One He atom in glassy SiO_x at x = 1.5 (Si44O66 structural model) (at one cell's bottleneck, in a ring of 7 Si and 7 O atoms, centred 2.3 Å from the nearest atom of the undisturbed glass, closest contact He to O 2.42 Å, at the transition state) was studied in r2SCAN+rVV10 (remark: the glass is a bond-switching model), where its Bader effective charge of helium equals -0.02 e, its maximum atomic displacement of the glass equals 0.12 Å and its strain energy E_strain of the host glass equals 0.03 eV.
Helium trapped by the cobalt vacancy in cobalt aluminide (space group Pm-3m) (He coordination: 8 Al + 6 Co) was studied in DFT-r2SCAN (remark: run without spin, though r2SCAN would give the crystal moments), where its q_Bader(He) equals -0.16 e and its He Bader volume equals 4.8 Å³.
one helium atom introduced into the amorphous Ru50Ta50 structure (in one cell, at the highest saddle of the easiest endless path, with nearby atoms Ta 1.97, Ta 2.08, Ta 2.09, Ta 2.52 Å away) was studied in DFT-r2SCAN (remark: a learned potential made the glass), where its partial charge on helium from Bader analysis equals -0.17 e, its approximate partial atomic volume of helium equals 5.7 Å³ and its Δr_max over all host atoms (found for Ru) equals 0.42 Å.